DFT results

compound	symmetry	case	method	result
HgGa2Te2	No. 166	-	vdW-DF3-opt2	volume per atom 32.1 Å3/atom
FeSn4	No. 123	-	r2SCAN	magnetic moment per atom 0.00 μ_B/atom
KCrO2	P63/mmc	-	r²SCAN+U	modulus of elasticity in shear 79 GPa; Young's modulus E 196 GPa
ordered K0.5Li0.5F	No. 129	-	HSE06	theoretical VBM–CBM gap 9.05 eV
CdAlSbS	No. 29	-	DD-r²SCANH with spin-orbit coupling	theoretical VBM–CBM gap 2.10 eV
CdC2O2N2H6I2 (1-10) surface	No. 2	-	r²SCAN+rVV10	surface energy σ 0.22 J m-2
ordered In0.75Al0.25As	No. 215	-	HSE06	theoretical minimum direct energy gap 1.03 eV
AlB2-type scandium diboride (10-11) surface	-	-	r2SCAN	E_ad (intact CH4, r2SCAN) -0.15 eV
Ni4Pt5 (100) surface	No. 139	-	r2SCAN	surface energy σ 2.03 J m-2
Ag2CdGeTe3Se	No. 1	-	r2SCAN	modulus of elasticity in shear 14 GPa; Young's modulus E 38 GPa
CdGa4Sb4Se	No. 160	-	the study of doping limits (r²SCAN, against HSE06's band edges)	n-type pinning energy below the CBM -0.159 eV; Fermi-level limit for hole doping, measured upward from the top of the valence band -0.47 eV
Al2SiS	I-42d	-	r²SCAN+rVV10	modulus of elasticity in shear 38 GPa; Young's modulus E 97 GPa
As16S17	No. 1	-	r²SCAN+rVV10	E_form -0.14 eV atom⁻¹
Ni16Sn15SiO48	R3	-	r²SCAN+U	modulus of elasticity in shear 83 GPa; Young's modulus E 217 GPa
CuZn2AlSe4	No. 121	-	r2SCAN	magnetic moment per atom 0.00 μ_B/atom
V64IrSi31C32	P-6m2	no spin	r2SCAN	E_form -0.58 eV atom⁻¹